Calculated properties

Compound & Symmetry & Case & Theory & Remark & Result \\
\hline
Ba$_{2}$ZrSnO$_{6}$ & P4/mmm, #123 & uniaxially strained by -1% along [110] & MACE-MPA-0 (machine-learned potential) & - & energy relative to the unstrained cell 1.067 meV/atom; uniaxial stress, positive in tension -2.315 GPa \\
tetragonal perovskite CsAgF$_{3}$ & - & uniaxially strained by +1.5% along [110] & PET-MAD-S 1.6 (machine-learned potential) & - & energy relative to the unstrained cell 0.307 meV/atom; uniaxial stress, positive in tension 0.324 GPa \\
matlockite PbFCl & - & uniaxially strained by -4.5% along [001] & GGA-PBE & - & energy relative to the unstrained cell 4.480 meV/atom; uniaxial stress, positive in tension -1.562 GPa \\
GeS & - & sheet, -1.2% uniaxial strain in its plane, at right angles to a shortest lattice vector & GGA-PBEsol & - & energy relative to the unstrained cell 0.222 meV/atom; uniaxial stress, positive in tension -0.172 N/m \\
monoclinic BaBiO3 & C2/m & +2.25% shear strain between [100] and [010] & GGA-PBE & - & energy relative to the unstrained cell 0.997 meV/atom; shear stress 0.828 GPa \\
LiRh & P$\bar{6}$m2, #187 & -3% equibiaxial strain in (0001) & SevenNet-l3i5 (machine-learned potential) & - & energy relative to the unstrained cell 33.91 meV/atom; mean in-plane stress, positive in tension -14.76 GPa \\
MnCoB8 & P2/m & -1.5% biaxial strain in the (001) plane & SevenNet-l3i5 (machine-learned potential) & - & energy relative to the unstrained cell 4.379 meV/atom; mean in-plane stress, positive in tension -6.392 GPa \\
ordered AlTa$_{0.5}$Nb$_{0.5}$O$_{4}$ & Cm, #8 & +1.5% biaxial (001) strain at constant perpendicular cell length & GGA-PBE & - & energy relative to the unstrained cell 6.555 meV/atom; mean in-plane stress, positive in tension 6.000 GPa \\
ordered Na$_{0.5}$Li$_{0.5}$I$_{3}$O$_{8}$ & P$\bar{4}$, #81 & -1.6% equibiaxial strain in (100) & PET-OMat-S (machine-learned potential) & doubtful: the cells may differ in a second way, such as a distortion that only some of them made, so their differences needn't come from the stated change & energy relative to the unstrained cell -0.336 meV/atom; mean in-plane stress, positive in tension -0.574 GPa \\
TiSn$_{2}$S$_{2}$Se$_{4}$ & P3m1, #156 & under uniaxial strain of +2% in the [11$\bar{2}$0] direction, other dimensions fixed & DFT-LDA & - & energy relative to the unstrained cell 3.403 meV/atom; uniaxial stress, positive in tension 2.295 GPa \\
ordered Hf$_{0.5}$Ti$_{0.5}$O$_{2}$ & P2$_{1}$, #4 & +1.6% equibiaxial strain in (001) & PET-OMat-S (machine-learned potential) & - & energy relative to the unstrained cell 6.368 meV/atom; mean in-plane stress, positive in tension 5.718 GPa \\
ordered Na$_{0.75}$Li$_{0.25}$S & P$\bar{6}$m2, #187 & uniaxially strained by -2% along [0001] & PET-MAD-S 1.6 (machine-learned potential) & - & energy relative to the unstrained cell 1.375 meV/atom; uniaxial stress, positive in tension -1.099 GPa \\
S & P3$_{1}$21, #152 & +2.25% equibiaxial strain in (0001) & PBE+D3(BJ) & - & energy relative to the unstrained cell 0.929 meV/atom; mean in-plane stress, positive in tension 0.345 GPa \\
ordered In$_{0.5}$Ga$_{0.5}$Bi & R3m, #160 & +1.6% biaxial (0001) strain at constant perpendicular cell length & PET-MAD-S 1.6 (machine-learned potential) & - & energy relative to the unstrained cell 4.884 meV/atom; mean in-plane stress, positive in tension 1.339 GPa \\
ordered GeS$_{0.25}$Te$_{0.25}$Se$_{0.5}$ & Pm, #6 & -1% equibiaxial strain in (001) & rVV10 & - & energy relative to the unstrained cell 1.400 meV/atom; mean in-plane stress, positive in tension -0.876 GPa \\
ordered InP$_{0.4}$Sb$_{0.6}$ & Imm2, #44 & uniaxially strained by +2% along [010] & GGA-PBEsol & - & energy relative to the unstrained cell 2.479 meV/atom; uniaxial stress, positive in tension 1.296 GPa \\
Pb$_{2}$AlNbO$_{6}$ & P4/mmm, #123 & +1% equibiaxial strain in (001) & GGA-PBEsol & - & energy relative to the unstrained cell 2.687 meV/atom; mean in-plane stress, positive in tension 3.505 GPa \\
CuAu-ordered GaP$_{0.5}$As$_{0.5}$ & P$\bar{4}$m2, #115 & -2% equibiaxial strain in (001) & GGA-PBE & - & energy relative to the unstrained cell 7.014 meV/atom; mean in-plane stress, positive in tension -2.543 GPa \\
CdS & P3m1, #156 & +1.5% equibiaxial strain in (0001) & PET-OMat-S (machine-learned potential) & - & energy relative to the unstrained cell 3.412 meV/atom; mean in-plane stress, positive in tension 1.359 GPa \\
CSi$_{3}$ & P3m1, #156 & -0.5% equibiaxial strain in (0001) & SevenNet-0 (machine-learned potential) & - & energy relative to the unstrained cell 0.240 meV/atom; mean in-plane stress, positive in tension -0.526 GPa \\
Ga$_{2}$AlAs$_{2}$Sb & I$\bar{4}$m2, #119 & -0.5% equibiaxial strain in (001) & GGA-PBE & - & energy relative to the unstrained cell 0.418 meV/atom; mean in-plane stress, positive in tension -0.488 GPa \\
ordered Si$_{0.5}$Ge$_{0.5}$ & C2/m, #12 & -1.5% equibiaxial strain in (100) & GFN1-xTB (tight binding) & - & energy relative to the unstrained cell 5.000 meV/atom; mean in-plane stress, positive in tension -2.332 GPa \\
ZrNb$_{4}$C$_{2}$N$_{3}$ & R3m, #160 & +1.6% biaxial (0001) strain at constant perpendicular cell length & PET-MAD-S 1.6 (machine-learned potential) & - & energy relative to the unstrained cell 10.26 meV/atom; mean in-plane stress, positive in tension 9.044 GPa \\
hexagonal La2O2S & P-3m1 & +6.75% shear strain between [11-20] and [1-100] & MACE-MPA-0 (machine-learned potential) & - & energy relative to the unstrained cell 11.13 meV/atom; shear stress 2.668 GPa \\